Calculated properties

Crystal  Space group  Case  Method  Remark  Result
beta-Si3N4  -  rhodium-on-silicon substitution (Rh_Si), total magnetic moment 1 μB for q = -2 and 0 μB for q = -3, metastable configuration at q = -2  HSE06 hybrid DFT  one charge is never the lowest (negative U); the spin is unsure; a lower electronic state was found; one vibration describes it poorly; such values missed their lab check  dimensionless Huang–Rhys coupling constant S for the defect relaxing in charge state -2 from its charge -3 geometry 49; ħΩ (charge -2, -2/-3 configuration coordinate) 34 meV; dimensionless Huang–Rhys coupling constant S for the defect relaxing in charge state -3 from its charge -2 geometry 27; ħΩ (charge -3, -2/-3 configuration coordinate) 42 meV
α-quartz SiO2  P3221  iron interstitial (Fe_i), total magnetic moment 3 μB for q = -1 and 2 μB for q = -2, metastable configuration at q = -2  HISS  one vibration describes it poorly; from an extrapolated curve; such values missed their lab check  dimensionless Huang–Rhys coupling constant S for the defect relaxing in charge state -2 from its charge -1 geometry 92